r²SCAN gives PdRh₂YB (space group P4/mmm) a Pd quadrupolar coupling constant CQ (absolute value) of 85.5 MHz, a highest-frequency Pd NQR line of 25.7 MHz, a Vzz at the B nucleus of 0.40 ×10²¹ V/m², a (Vxx − Vyy)/Vzz at the B site of 0.00, a B quadrupolar coupling constant CQ (absolute value) of 0.397 MHz and a highest-frequency B NQR line of 0.199 MHz.
r²SCAN gives Mn₂CoS₄ (space group C2/m) a Mn quadrupolar coupling constant CQ (absolute value) of 3.69 MHz and a highest-frequency Mn NQR line of 1.10 MHz.